First-principles data

Crystal & Case & Theory & Binding energy for (v$_{\mathrm{S}}$-v$_{\mathrm{W}}$)$^{×}$ formed from v$_{\mathrm{S}}^{×}$ + v$_{\mathrm{W}}^{×}$ (positive = bound) [eV] & Binding energy for (v$_{\mathrm{S}}$-v$_{\mathrm{W}}$)′′ formed from v$_{\mathrm{S}}^{×}$ + v$_{\mathrm{W}}$′′ (positive = bound) [eV] \\
\hline
2H-tungsten disulphide & sulfur–tungsten divacancy (v$_{\mathrm{S}}$–v$_{\mathrm{W}}$) & r²SCAN & 2.00 & 1.76 \\